| formula | symmetry | system | method | remark | result |
|---|---|---|---|---|---|
| GaAs | F-43m, #216 | ordered Sc-for-Ga substitution (1 per 8 Ga sites), neutral Ga7ScAs8 cell of symmetry F-43m, in tension along [111], other stresses relaxed | r2SCAN | - | deformation energy ΔE at 14.1% strain in tension 130.1 meV per atom; deformation energy ΔE at 15% strain in tension 143.8 meV per atom; deformation energy ΔE at 15.6% strain in tension 152.9 meV per atom; deformation energy ΔE at 16.2% strain in tension 162.0 meV per atom; deformation energy ΔE at 17.5% strain in tension 178.8 meV per atom |
| hexagonal GaN | P6₃mc, #186 | wurtzite structure, in compression along [2-1-10], other stresses relaxed | r2SCAN | past the peak, where the crystal may have given way; past the first instability in r2SCAN | energy increase ΔE over the unstrained state at 28% compressive strain 1475.9 meV per atom |
| InP | F-43m, #216 | ordered Ga-for-In substitution (1 per 4 In sites), neutral In3GaP4 cell of symmetry P-43m, in tension along [111], other stresses relaxed | r2SCAN | - | deformation energy ΔE at 1% strain in tension 0.9 meV per atom; deformation energy ΔE at 2.5% strain in tension 5.8 meV per atom; deformation energy ΔE at 5% strain in tension 22.5 meV per atom; deformation energy ΔE at 7.5% strain in tension 49.3 meV per atom; deformation energy ΔE at 10% strain in tension 84.6 meV per atom; deformation energy ΔE at 12.5% strain in tension 126.4 meV per atom |
| AlN | P6₃mc, #186 | ordered Ga-for-Al substitution (1 per 4 Al sites), wurtzite structure, neutral Al3GaN4 cell of symmetry P3m1, Ga fills whole (0001) planes, in shear on (10-10) along [-12-10], other stresses relaxed | r2SCAN | - | strain energy at 1.4% shear strain 0.9 meV per atom; strain energy at 3.5% shear strain 5.3 meV per atom; strain energy at 7% shear strain 20.9 meV per atom; strain energy at 10.5% shear strain 45.9 meV per atom; strain energy at 14% shear strain 79.3 meV per atom; strain energy at 17.5% shear strain 119.5 meV per atom |
| cubic CoSi₂ | Fm-3m, #225 | fluorite-type structure, in shear on (001) along [110], other stresses relaxed | r2SCAN | the structure may change to another form before the highest stress; past the first instability in r2SCAN | strain energy at 14.9% shear strain 75.8 meV per atom; strain energy at 15.8% shear strain 82.9 meV per atom; strain energy at 17.5% shear strain 98.6 meV per atom; strain energy at 21% shear strain 138.6 meV per atom; strain energy at 24.5% shear strain 189.7 meV per atom; strain energy at 28% shear strain 250.8 meV per atom |